Calculated properties

| crystal | space group | system | method | remark | calculated band gap [eV] |
|---|---|---|---|---|---|
| SnPtS2Te2 | Imm2 | - | HSE06 hybrid DFT | doubtful | 0.24 |
| Hg5S2Te3 | I-4m2 | (1 0 0) surface, 8.9-Å-thick slab | HSEsol | doubtful: the cells may differ in a second way, such as a distortion that only some of them made, so their differences needn't come from the stated change | 1.03 |
| Mg-Sc-Zn-In compound MgScZnIn | F-43m | (1 1 0) surface, 21.6-Å-thick slab | HSE06 hybrid DFT | - | 0.00 |
| Nb2Pt | - | (101) film, about 12 Å thick, with Ta for the outermost Nb | r2SCAN meta-GGA | - | 0.00 |
| CuAgSn2Zn2Mn2Se8 | C2 | - | r2SCAN meta-GGA | - | 0.00 |
| Hf3S4SeTe | Cm | - | DFT-LDA | - | 0.00 |
| AgZnInTe3 | Cm | - | LDA+U | doubtful: the gap is so narrow that the bands may be crossed or inverted | 0.04 |
| antifluorite Mg2C | - | (1 1 0) surface, 7.7-Å-thick slab | HSE06 hybrid DFT | - | 0.91 |
| Mg-Y-Sc compound MgY2Sc | - | (110)-oriented film, ~7 Å thick, outermost Mg replaced by Al | r2SCAN meta-GGA | - | 0.00 |
| sodium bismuth niobium oxide NaBi2NbO6 | P2_1/c | - | GAM | - | 2.53 |
| barium selenide Ba2Se3 | Cmc2_1 | (0 1 0) surface, 17.6-Å-thick slab | HSE06 hybrid DFT | - | 2.35 |
| RuCoNiCu2Al5 | Amm2 | - | HSE12s | - | 0.00 |
| Ag5Cu | - | (010) film, about 8 Å thick ({11-20} on the underlying hexagonal axes), with Au for the outermost Ag | HSE06 hybrid DFT | - | 0.00 |
| Cs2PbSbH | P2_1/m | - | HSE06 hybrid DFT | - | 0.72 |
| Ag12SnGeS2O16 | I-4m2 | - | HSE06 hybrid DFT | - | 0.64 |
| zirconium copper silicide ZrCuSi2 | P4/nmm | (1 0 0) surface, 7.4-Å-thick slab | DFT-LDA | - | 0.00 |